Simulation summary

DFT (r2SCAN) gives Hf5Fe4Al (P4/mmm) an average DOS within approximately ±0.2 eV of the Fermi level of 0.543 states/eV per atom and a maximum spin magnetic moment on a single atom of 1.309 Bohr magnetons.